Calculated properties

lanthanum yttrium oxide LaYO3 (P-3m1), +1% uniaxial deformation along [0001]
functional: HSE06+BSE
remark: doubtful
electron–hole binding energy of the lowest direct excitonic state: 0.509 eV
refractive index n at 589 nm with electron-hole interaction: 2.155

Na4H2O2BrCl (Pm)
functional: HSE06+BSE
electron–hole binding energy of the lowest direct excitonic state: 0.814 eV
lowest bright exciton energy: 4.076 eV
refractive index n at 589 nm with electron-hole interaction: 1.765